First-principles data

CoSi2 in Fm-3m, freestanding 0.75 nm (110) film, 4 atomic layers, 300 K, current along [001]; RPBE on rescaled r2SCAN geometries (remark: not checked against measurements); ballistic conductance per width (Fermi level shifted by -0.2 eV) 6.40 G₀/nm; ballistic conductance per width (Fermi level shifted by -0.1 eV) 6.22 G₀/nm; ballistic conductance per width (Fermi level shifted by +0.1 eV) 6.90 G₀/nm; ballistic conductance per width (Fermi level shifted by +0.2 eV) 6.35 G₀/nm
gaseous Ni(CO)(CNMe)⁻, doublet, anion of: carbonyl(methyl isocyanide)nickel; ωB97X-D3(BJ); zero-point energy 1.457 eV
gaseous Rh(NMe2)⁻, doublet, anion of: (dimethylamido)rhodium; ωB97X-D3(BJ); zero-point energy 2.166 eV
dissociative ionization of gaseous BOBr into BBr + O⁺ + 2 e⁻ by electron impact; r2SCAN-D4//ωB97X-D3(BJ) (remark: not checked against measurements); thermochemical threshold energy at 0 K 22.15 eV
the gas-phase reaction Hf(MeCp)2(CH3)2 + cyclo[NHSiH2NHSiH2] → Hf(cyclo[NSiH2NHSiH2])(MeCp)(CH3)2 + MeCpH, second reactant: a molecular model of a silazane ring of two Si; surface modeled: silicon nitride; MeCpH: 1-methylcyclopentadiene; ωB97M-V//ωB97X-D3(BJ) (remark: not checked against measurements; a structure keeps a stray imaginary mode); reaction enthalpy at 298 K 61.1 kJ/mol; Gibbs energy of reaction at 100 °C and 1 bar 42.4 kJ/mol; Gibbs energy of reaction at 200 °C and 1 bar 38.5 kJ/mol; Gibbs energy of reaction at 300 °C and 1 bar 34.9 kJ/mol; Gibbs energy of reaction at 400 °C and 1 bar 31.5 kJ/mol
AlN(0001) surface with 75% of the surface Al sites terminated by OH and 25% by H2O, band of the torsion of OH bonded to Al (mixed with the torsion of OH2 bonded to Al; one mode per cell), 1.0 nm² cell; r2SCAN+rVV10 (remark: not checked against measurements; the slab has an unscreened polarization field; noisy force constants); infrared intensity (per cell, field normal to the surface) 1.7 km/mol
gas-phase dissociation MoCp2Me2 → MoCpMe2 + Cp; PBE0-D3(BJ)//ωB97X-D3(BJ) (remark: not checked against measurements; a ground state's spin is unsure); bond dissociation energy at 0 K 3.52 eV
amorphous WO3 slab with a surface OH density of 4.1 per nm², modeling the native oxide on tungsten, full inhibitor layer of aniline (bound by aniline + OH* → C6H6N* + H2O), 1.46 nm² cell, 2.7 molecules per nm²; r2SCAN+rVV10 (remark: one patch of a glass that a learned potential made; this layer may not form); highest occupied level of the slab (relative to vacuum) -5.33 eV; lowest unoccupied level of the slab (relative to vacuum) -4.34 eV
Mo self-diffusion along the Σ9 (221)[1-10] symmetric tilt grain boundary in bcc Mo; PBEsol (remark: the same calculation in r2SCAN missed its lab check); formation energy of the Mo vacancy 0.51 eV; formation energy of the Mo self-interstitial 0.62 eV
gas-phase reaction Hf(NMe2)3(OMe) → Hf(NMe2)3 + OMe; r2SCAN-D4//PBE0-D3(BJ) (remark: not checked against measurements); bond dissociation enthalpy at 298 K 476.3 kJ/mol
N on O's site in amorphous In-Ga oxide (In:Ga = 3:1), at an O site originally bonded to In at 2.13 Å, In at 2.21 Å, In at 2.31 Å, In at 2.64 Å, Fermi level at the conduction band minimum, against ½N2 and ½O2; HSE06 (relaxed in HSE06) (remark: a learned potential made the glass; not checked against measurements, and a related check on crystals missed; one site in one model); formation energy (charge +1) 5.40 eV; formation energy (charge 0) 4.61 eV; formation energy (charge -1) 4.36 eV
amorphous Al2O3 with 7.2 OH per nm², Si atom (bonded to O and 3 C) of intact adsorbed SiMe3(OEt), coverage 0.90 per nm²; r2SCAN ΔSCF on r2SCAN+rVV10 geometries (remark: not checked against measurements; one small patch, and a learned potential made the glass; the surface is metastable, as it has a lower form); core-level Si 2p3/2 binding-energy shift (relative to Si bonded to O and 3 C in gaseous SiMe3(OEt)) 0.51 eV; initial-state part of the Si 2p3/2 shift (relative to Si bonded to O and 3 C in gaseous SiMe3(OEt)) 1.27 eV; final-state (screening) part of the Si 2p3/2 shift (relative to Si bonded to O and 3 C in gaseous SiMe3(OEt)) -0.76 eV
CF3COOH on the bare NiAl(110) surface, coverage 1.08 per nm², intact; r2SCAN+rVV10; deformation energy of the surface 0.29 eV; deformation energy of the adsorbate 3.48 eV; interaction energy of the deformed adsorbate and surface -5.15 eV; nonlocal dispersion term of the adsorption energy -0.38 eV
monoclinic HfO2 in P21/c, Te on O's site, on the O site with 4 Hf neighbours at a mean 2.20 Å, net spin 1 μB at charge +5 and 0 μB at charge +4, in a metastable form at charge +5; HSE06 (remark: it has rearranged away from the named sites; one charge is never the lowest (negative U); an unsure charge correction; the host also self-traps holes; such barriers missed their lab check, and real ones can be far lower); classical capture barrier from the configuration-coordinate curves (hole capture at charge +4) 0.01 eV; Marcus capture barrier (hole capture at charge +4) 0.02 eV
aqueous cleavage of the Si-Si bond of SiF-Si at a corner of a ten-atom cage cut from silicon and capped with H, as on a (111) face (a cluster model of silicon) by HF, 3 further explicit waters, etchant at 1 mol/L, associative path; LC-ωPBE-D3(BJ)/SMD//B3LYP-D4 (remark: this method missed its lab check; no saddle was found, so a constrained structure stands in for it); Gibbs energy of the second transition state relative to the separated reactants (Si-Si breaks, 25 °C) 115.5 kJ/mol
reduced-density amorphous InGaZnO4 (ρ = 5.53 g cm⁻³), O atom (bonded to 1 In, 1 Ga and 1 Zn; 2.83 Å from the defect) at an O vacancy (charge +2; the missing O was bonded to 2 In, 1 Ga and 1 Zn; nearest metals Zn at 2.2 Å, In at 2.5 Å, In at 2.6 Å, Ga at 3.0 Å and Ga at 3.3 Å); LAK on r2SCAN geometries (remark: such values missed their lab check; a learned potential made the glass; includes a lasting rearrangement of the glass); quadrupole coupling C_Q of ¹⁷O 5.11 MHz
cubic diamond (C), oxygen substitutional, neutral, 2 unpaired electrons, 1e20 defects/cm³; PBEsol (partly with r2SCAN force constants) + T-matrix and Boltzmann transport (remark: the same calculation in r2SCAN missed its lab check; leaves out scattering by the defect's spin or reorientation; from a small supercell, whose images affect the defect strongly); mean phonon-defect scattering rate from the mass change alone (4 THz) 0.0051 ns⁻¹; mean phonon-defect scattering rate from the mass change alone (6 THz) 0.028 ns⁻¹; mean phonon-defect scattering rate from the mass change alone (8 THz) 0.097 ns⁻¹; mean phonon-defect scattering rate from the mass change alone (12 THz) 0.71 ns⁻¹; mean phonon-defect scattering rate from the mass change alone (16 THz) 4.5 ns⁻¹; mean phonon-defect scattering rate from the mass change alone (24 THz) 9.6 ns⁻¹
bare Ag(111), ordered monolayer of the thiol C2H6S (R-SH → RS* + ½ H2, R = ethyl), 4.63 molecules per nm², 1 per cell; rev-vdW-DF2 (remark: this kind of calculation missed its lab check; without the metal adatoms that real thiolates bind; such changes were mostly too negative); change in work function on coating -0.69 eV
reaction of [Si(C3H2O4)(OH)3]⁻ with C3H4O4 in water to give [Si(C3H2O4)2(OH)(H2O)]⁻ and H2O, ligand, in any protonation state: malonate; PBE0-D3(BJ)/SMD//B3LYP-D4 with no outer waters (remark: not checked against measurements, and ωB97M-V/SMD's mean absolute error on binding constants is 8.1 log units); log10 of the equilibrium constant at 25 °C -0.2
clean W(110) surface, Si atom (bonded to 3 C and Cl) of intact adsorbed SiMe3Cl, coverage 0.88 per nm²; r2SCAN on r2SCAN+rVV10 geometries (remark: at best metastable, as a reacted form is lower; a charge-transfer final state, so the main line may lie higher); Bader charge of Si (with the core hole, counting its charge) 1.79 e; adsorbate's gain of Bader electrons with the core hole (which overstates the charge transfer) 0.55
a regular Si-Si bond near the interface of nitrided SiO2 on Si(001), 1.2 Å into the Si from interface 1, total charge 0, reaction: Si-Si + H2O → Si-OH + H-Si; RPBE (remark: one path at one site in one model; not checked against measurements); forward barrier 1.98 eV; reverse barrier 1.28 eV; reaction energy (final less initial state) 0.70 eV
Si2N2O in Cmc2_1, chromium atom occupying a silicon lattice site, in its lowest form at each charge; r²SCAN (remark: not checked against measurements); transition level above valence band (-1/-2) 4.65 eV; pressure coefficient of the transition level's height above the valence band (-1/-2) 32 meV/GPa; pressure coefficient of the transition level's depth below the conduction band (-1/-2) 35 meV/GPa
rocksalt MgO, zinc atom occupying a magnesium lattice site, neutral, 1e20 defects/cm³; PBEsol (partly with r2SCAN force constants) + T-matrix and Boltzmann transport (remark: the same calculation in r2SCAN missed its lab check); lattice thermal conductivity at 200 K 68.3 W/(m K); lattice thermal conductivity at 400 K 34.3 W/(m K); lattice thermal conductivity at 600 K 22.0 W/(m K)
reaction 7 AlH3(N(CH3)3)(g) + TiF4(g) → Al3Ti(s) + 4 AlH2F(g) + 7 N(CH3)3(g) + 13/2 H2(g); RPBE//rev-vdW-DF2 (remark: this method missed its lab check, putting depositions too far uphill); electronic reaction energy 1.02 eV; reaction free energy with each gas at 1 bar (200 °C) -5.49 eV; reaction free energy with each gas at 1 bar (300 °C) -6.72 eV; reaction free energy with each gas at 1 bar (400 °C) -7.95 eV
clean Ru(0001) surface, reaction RuCp2 → C10H9Ru* + H* (by C-H scission; RuCp2 = bis(cyclopentadienyl)ruthenium) at a full inhibitor layer of 3-hexyne (bound by hexyne → C6H9* + ½ H2; 3.2 per nm²), 1.57 nm² cell, gas at 10 Pa; transition-state theory on optB88-vdW//r2SCAN+rVV10 (remark: not checked against measurements; a higher saddle may lie on the way; assumes that the H is carried off; the inhibitors move aside, over an unknown barrier; with estimated vibrations); log10 of the net rate per site in s⁻¹, ignoring competing reactions (150 °C) -26.4; log10 of the net rate per site in s⁻¹, ignoring competing reactions (250 °C) -21.4; log10 of the net rate per site in s⁻¹, ignoring competing reactions (350 °C) -18.0
amorphous In-Ga-Zn oxide (In:Ga:Zn = 1:2:1), O atom (bonded to 2 Ga and 1 Zn; 2.92 Å from the defect) at an O vacancy holding two H (charge +2; as one H on metal and a hydroxyl; the missing O was bonded to 1 Ga and 3 Zn; nearest metals Zn at 1.8 Å, Zn at 1.9 Å, Zn at 2.1 Å, Ga at 2.4 Å and In at 3.4 Å); HSE06 on r2SCAN geometries (remark: such values missed their lab check; a learned potential made the glass); quadrupole coupling C_Q of ¹⁷O 5.11 MHz
the reaction PH2* → PH* + H* on Ni/Si-terminated NiSi(010) (axes b < a < c); rev-vdW-DF2; P-H distance in the transition state (breaking bond) 1.73 Å; magnitude of the transition state's imaginary frequency (rigid slab) 347 cm-1; net Bader charge on the adsorbate in the transition state -0.78 e; zero-point correction to the forward barrier -0.10 eV
quartz (SiO2) in P3_221, lead atom occupying a silicon lattice site; HSE06 (remark: spin-orbit coupling matters here, and is left out; the host's gap may be too narrow); transition level above valence band (+1/0) 0.17 eV; transition level below conduction band (+1/0) 7.65 eV
diamond cubic Si, sulfur substitutional, in its lowest form at each charge; DD-r2SCAN; relaxation volume (charge +2, Fermi level at the valence band top) 0.1 Å³; relaxation volume (charge +2, Fermi level at the conduction band bottom) -5.3 Å³; slope of the formation energy with tensile biaxial strain in the (001) plane (charge +2, Fermi level at the valence band top) -1 meV/%; slope of the formation energy with tensile strain under uniaxial stress along [110] (charge +2, Fermi level at the valence band top) 0 meV/%
a free-standing (110) film of 8 cation layers cut from monoclinic (P21/c) Hf0.5Zr0.5O2, Hf and Zr in alternate planes, with 1 H2O taken up on each face per 38 Å² cell; r2SCAN on r2SCAN+rVV10 geometries (remark: the same calculation in r2SCAN+rVV10 missed its lab check); surface energy (mean of both faces, relative to the crystal and free H2O at 0 K) 0.78 J/m2; energy change from the bare film (per H2O taken up, negative if favorable) -1.893 eV
a single W adatom on monolayer 1T-HfS2, unreacted with the surface; PBEsol (remark: the same calculation in r2SCAN+rVV10 missed its lab check); binding energy against the free atom (positive if bound) 5.68 eV
the first intermediate in the aqueous cleavage of the Ge-O bond of Ge(OH)3-OGe(OH)3 (a cluster model of GeO2) by water, 3 further explicit waters, in pure water, associative path; at this point: adduct; B3LYP-D4/C-PCM; Ge-O distance (bond to the leaving group) 1.793 Å